DFT results

Crystal  Symmetry  Case  Functional  Remark  Result
amorphous Ga2O3  -  Ga atom (bonded to 5 O; 3.41 Å from the defect) at interstitial H (charge -1; as a hydroxyl; nearest metals Ga at 2.5 Å, Ga at 2.6 Å, Ga at 2.9 Å, Ga at 3.2 Å and Ga at 3.2 Å)  r2SCAN  such values missed their lab check; a learned potential made the glass; it may ionize in a larger cell; metals trap two of the electrons; the sign means little, as η is near 1  ⁷¹Ga QCC (C_Q) -11.7 MHz; EFG asymmetry parameter η 0.90
N on O's site near the interface of amorphous HfO2 on amorphous In3GaZn2O8  -  0.5 Å into the amorphous In3GaZn2O8 from interface 1  r2SCAN  one site in one model; the glass itself may hold the carrier; includes a wider rearrangement of the stack; the same calculation in HSE06 missed its lab check  ε(+5/0) − E_VBM, a-In3GaZn2O8 0.64 eV; ε(0/-1) − E_VBM, a-In3GaZn2O8 1.00 eV
ZrSiO4  #141  silicon vacancy, net spin 2 μB at charge 0 and 1 μB at charge -1  HISS  the same atoms are lower as another defect; such values missed their lab check  vertical emission energy for radiative capture of an electron by the defect in charge state 0 2.85 eV; vertical photoionisation energy for electron release from charge state -1 6.12 eV; vertical emission energy for radiative capture of a hole by the defect in charge state -1 1.29 eV; vertical optical ionization energy, hole to the valence band, initial charge state 0 4.57 eV
RuO2  P42/mnm  interstitial C, under 1 bar each of CH4 and H2, if no compound forms  r2SCAN+rVV10 on rescaled r2SCAN geometries  not checked against measurements; run without spin, though r2SCAN would give the crystal moments  base-10 logarithm of the solid solubility of carbon at 100 °C in atoms per matrix atom -42.6; base-10 logarithm of the solid solubility of carbon at 400 °C in atoms per matrix atom -21.3; base-10 logarithm of the solid solubility of carbon at 800 °C in atoms per matrix atom -11.3
bare monoclinic HfO2(001)  -  C atom (bonded to 3 H and In; one of 2 alike) of intact adsorbed InMe3, coverage 0.95 per nm²  r2SCAN ΔSCF on r2SCAN+rVV10 geometries  not checked against measurements; the surface is metastable, as it has a lower form  EB(C 1s) − EB(C 1s, C bonded to 3 H and In in gas-phase InMe3) -0.03 eV; C 1s ΔEi, initial-state part, relative to C bonded to 3 H and In in gaseous TMIn 0.95 eV; core-hole screening contribution to the carbon 1s shift relative to C bonded to 3 H and In in gaseous InMe3 -0.98 eV
amorphous indium gallium zinc oxide with an atomic ratio of In:Ga:Zn = 1:2:1  -  O atom (bonded to 1 In and 2 Ga; 2.95 Å from the defect) at an O vacancy (charge +2; the missing O was bonded to 2 Ga and 1 Zn; nearest metals Ga at 2.5 Å, Zn at 2.7 Å, Ga at 2.7 Å, Ga at 2.9 Å and Ga at 3.1 Å)  r2SCAN  not checked against measurements; a learned potential made the glass; without the cell's charged background, about 0.2 eV higher per unit of positive charge; with the core hole its sign may differ  O 1s binding energy shift without final-state effects, relative to the O average in the defect-free film -0.02 eV; initial-state O 1s core-level shift (CLS) from the same atom's binding energy in the pristine structure 0.20 eV
GaP  -  magnesium–oxygen complex (Mg_Ga–O_P), in its lowest form at each charge  HSE06  not checked against measurements  (-1/-2) charge transition level above the VBM at -1.5% hydrostatic volume change 1.834 eV; (-1/-2) charge transition level above the VBM at +1.5% hydrostatic volume change 1.851 eV; ε(-1/-2) − E_VBM at -2% (001) biaxial strain, lowest-energy orientation 1.679 eV; ε(-1/-2) − E_VBM at +2% (001) biaxial strain, lowest-energy orientation 1.683 eV; CTL (-1/-2) from the valence band edge at -1% strain, [110] uniaxial loading, most favourable orientation 1.770 eV; CTL (-1/-2) from the valence band edge at +1% strain, [110] uniaxial loading, most favourable orientation 1.792 eV
bare GaAs(110) with an in-plane strain of −3.0%  -  neutral C atom on As's site, 1.27 nm² cell  HSE06-D3(BJ)//r2SCAN+rVV10  r2SCAN+rVV10 missed its lab check; its electronic state is in doubt  surface segregation energy from the 6th atomic layer, negative if favorable 0.26 eV; ΔE_seg(L6→L2), negative for favourable segregation -0.10 eV; segregation energy, 6th atomic layer → 3rd atomic layer (negative = favourable) 0.17 eV; segregation energy to the 4th atomic layer from the 6th (negative = energetically favored) -0.04 eV
c-In2O3  -  gallium–tungsten complex (Ga_In–W_In), in its lowest form at each charge  HSE06  not checked against measurements  algebraically smallest eigenvalue of Pij, the elastic dipole tensor, in the +3 charge state with EF at the valence-band edge (positive if the crystal expands) -8.5 eV; elastic dipole P_mid (intermediate eigenvalue, positive for outward expansion of the crystal), charge +3, EF = VBM -7.7 eV; P1 in the +3 charge state for EF = Ev (elastic dipole principal values ordered P1 ≥ P2 ≥ P3, positive for dilatation of the crystal) -6.6 eV
reaction TiCpCl3* → TiCpCl2* + Cl* on Al-terminated γ-TiAl(110) precovered with 7.3 CH3 per nm²  -  1.37 nm² cell  harmonic transition-state theory on optB88-vdW//rev-vdW-DF2  the same calculation in rev-vdW-DF2 missed its lab check on clean surfaces' barriers; the surface itself rearranges; counts from the reactant's rearranged layer; any barrier to entering the layer is left out; may be too fast, as any rise to the separated fragments isn't counted  base-10 logarithm of the reaction probability per incident gas molecule at 300 °C, if not blocked by the layer -5.8
substitutional Cl on the O site in amorphous Ga-Zn-O (Ga:Zn = 1:2)  -  mean over sites  DD-PBE0  a learned potential made the glass; not checked against measurements; some of its traps are shallow in r2SCAN, and may ionise in a larger cell  (-/+) transition level below the conduction band 0.10 eV
CH3CH2CH2C* → CH3CH2CHC* + H*, Al/Cu-terminated θ-CuAl2(101)  -  -  RPBE//rev-vdW-DF2  -  ETS − EIS, with the adsorbed reactant as initial state 1.03 eV
InP  -  magnesium–vacancy complex (Mg_In–V_P), charge +2, atom: Mg with 3 P at 2.44 Å, part of the defect  r2SCAN  -  ground-state partial charge on magnesium from Bader analysis 1.52 e
clean Cu2O(111)  -  Cl atom (bonded to Si, and to Cu of the surface) of intact adsorbed SiMe3Cl, coverage 0.81 per nm²  r2SCAN ΔSCF on r2SCAN+rVV10 geometries  its lab check passed, but had no case like this; another termination may be more stable; the surface is metastable, as it has a lower form; includes a rearrangement of the slab; at best metastable, as a reacted form is lower  EB(Cl 2p3/2) (adsorbate-free surface E_vac = 0, calibrated to one experimental line) 205.58 eV
monoclinic HfO2(001) film with Ti3AlC(001) top and bottom electrodes  -  O atom (bonded to 1 Al at 2.01 Å, 1 Ti at 2.03 Å and 2 Hf at 2.09 to 2.12 Å; 2.4 Å from the defect's centre; 1.5 Å into the monoclinic HfO2(001) from the electrode's outer plane) at interstitial H (1.8 Å into the monoclinic HfO2(001) from the electrode's outer plane) in a stack  PBEsol ΔSCF on r2SCAN geometries  atoms' shifts narrowly missed their lab check; one small model of the interface; the stack's own moments are left out  EB(O 1s, with defect) − EB(O 1s, same atom without defect) 0.32 eV; initial-state part of the defect-induced O 1s BE shift (same atom, with vs. without the defect) 0.27 eV; final-state component of the O 1s CLS vs. the same atom in the defect-free cell 0.05 eV
β-Si3N4  -  oxygen–silicon complex (O_N–Si_N), charge -1, spin 1/2, on the N site with 3 Si at a mean 1.74 Å and the N site with 3 Si at a mean 1.74 Å, about C1 symmetry, nucleus: Si with 1 O at 1.66 Å, 2 N at 1.73 to 1.75 Å and 1 Si at 2.17 Å, 3.22 Å from the atom with the most spin  HSE06  the isotropic part lacks core polarization  ²⁹Si a_iso -29.0 MHz; anisotropic ²⁹Si hyperfine constant b (A∥ = a + 2b) -3.60 MHz
ZnMgO2  #26  carbon incorporated on the oxygen sublattice, an ordered alloy, on the 2a site with 2 Mg + 2 Zn neighbours at a mean 1.98 Å, in the growth that favours it most, with chemical potentials relative to the elements of 0 eV for C and -3.28 eV for O  r2SCAN with HSE06 band edges  an unsure finite-size correction; the host itself is unstable; the chemical potentials are unsure; not checked against measurements  formation energy E_f of the defect with charge +6 for a Fermi level at the top of the valence band -2.73 eV
substrate-free ZrO2 film 6 cation layers thick, cut parallel to the (101) plane of the tetragonal P42/nmc crystal  -  indexed on a 3.6 × 3.6 × 5.2 Å cell, bare, doped with 1 La for Zr and 1 F for O per 45 Å² cell, dopants in the outermost cation layer  r2SCAN+rVV10  not checked against measurements  average bond-vector distortion on doping, cation layer 1 counted from the dopant side 0.36 Å; average bond-vector distortion on doping, cation layer 2 counted from the dopant side 0.12 Å; average bond-vector distortion on doping, cation layer 3 counted from the dopant side 0.04 Å; average bond-vector distortion on doping, cation layer 4 counted from the dopant side 0.01 Å; average bond-vector distortion on doping, cation layer 5 counted from the dopant side 0.01 Å; average bond-vector distortion on doping, cation layer 6 counted from the dopant side 0.01 Å
Hf  P63/mmc  in tension along [10-10], other stresses relaxed  r2SCAN  past the first instability in r2SCAN  interatomic distance for the most elongated Hf–Hf neighbor pair under 7.5% tensile strain 3.362 Å; interatomic distance for the most elongated Hf–Hf neighbor pair under 10% tensile strain 3.419 Å; interatomic distance for the most elongated Hf–Hf neighbor pair under 12.5% tensile strain 3.478 Å; interatomic distance for the most elongated Hf–Hf neighbor pair under 15% tensile strain 3.538 Å; interatomic distance for the most elongated Hf–Hf neighbor pair under 17.5% tensile strain 3.599 Å; interatomic distance for the most elongated Hf–Hf neighbor pair under 20% tensile strain 3.662 Å
α-cristobalite SiO2(101) surface with 4.9 single silanol groups/nm²  -  reaction O-H* + BCl3 + pyridine → O-BCl2* + pyridine·HCl (first ligand exchange), 1.63 nm² cell  HSE06-D3(BJ)//r2SCAN+rVV10  not checked against measurements  Eco-ads (both molecules, before reaction), negative if bound -2.38 eV; net energy change from isolated reactants to isolated products -1.19 eV; energy of the adsorbed products relative to the separated reactants, prior to desorption -2.65 eV; ΔE_des (gaseous product) 1.47 eV
amorphous In-Zn mixed oxide with a molar In-to-Zn ratio of 1:2  -  Zn atom (with a share of the trapped electrons; neighbours O at 1.99, 2.00 and 2.02 Å; nearest metal Zn at 2.48 Å; 1.78 Å from the defect) at an O vacancy (charge 0; the missing O was bonded to 4 Zn; nearest metals Zn at 1.6 Å, Zn at 1.7 Å, Zn at 1.8 Å, Zn at 2.4 Å and Zn at 3.4 Å)  r2SCAN  such values missed their lab check; a learned potential made the glass; the sign means little, as η is near 1  ⁶⁷Zn quadrupole coupling C_Q (eQV_zz/h) -6.2 MHz; EFG asymmetry parameter η 0.77
AlSc  #221  vacancy-mediated migration of indium, starting from In on Sc's site and a vacancy of Sc, whose lowest pair has In moved to Al's site  r2SCAN  -  QB(In, TS) from Bader charge analysis -0.61 e; In magnetic moment at the saddle point 0 μB; transition-state relaxation volume 1.4 Å³; shortest In-Al interatomic distance at the saddle point 2.85 Å; shortest In-Sc interatomic distance at the saddle point 3.02 Å
gaseous TeMe(NHtBu)  -  name: (tert-butylamido)(methyl)tellurium  ωB97M-V//ωB97X-D3(BJ)  the ion is at best metastable  ΔE_relax (cation, neutral geometry → cation geometry) -0.57 eV
the reaction Rh(hfac)(CO)2* → Rh(CO)2* + hfac* on Rh(111) precovered with 7.6 H per nm²  -  1.57 nm² cell, hfac: hexafluoroacetylacetonate  rev-vdW-DF2  the barrier may be too high, as the path starts above the reactants' lowest state  Rh-O separation at the saddle point for the dissociating bond 2.89 Å; transition-state imaginary-mode wavenumber with immobile slab atoms, sign dropped 52 1/cm; net Bader charge on the adsorbate in the activated complex -1.03 e; E_ZPE(TS) − E_ZPE(IS) -0.03 eV